Computed values

Task: estimate the rVV10 result for beta-gallium selenide [#194] (-1% isotropic strain within the (101̄0) plane).
Answer: lowest optical phonon frequency at Γ (imaginary shown as negative) 18.99 cm^-1

Q: What does PBEsol give for wurtzite ZnSe [P63mc] (+3% uniaxial strain along [1-100])?
A: The calculated energy gap is 1.2 eV.
As measured, unstrained ZnSe (wurtzite, P63mc) has a band gap of 2.8 eV (300 K, direct).

Task: estimate the GLLB-SC result for Tl3TeBr [C2/m] (-1.5% biaxial strain in the (100) plane).
Answer: calculated minimum direct energy gap 1.716 eV

Task: estimate the HSE06 result for RbZnAlBr₆ [#149].
Answer: volume per atom 33 Å3/atom

Q: What does DD-r2SCANH give for Cs₂PdPt₂Se₄ [#69]?
A: The calculated energy gap is 1.9 eV.

Q: What does r²SCAN give for BaTaNbO₆ [#8]?
A: The average nearest-neighbor distance around Ta (CN = 6) is 2.020 Å and the average nearest-neighbor distance around Nb (CN = 6) is 2.027 Å.

Task: estimate the LDA result for SrCaHf₂O₆ [#44] (remark: doubtful: it includes the strain energy of another functional's geometry).
Answer: formation energy per atom -3.8 eV per atom

Task: estimate the PBEsol result for AuPt₃ [#47].
Answer: formation energy per atom 0.1 eV per atom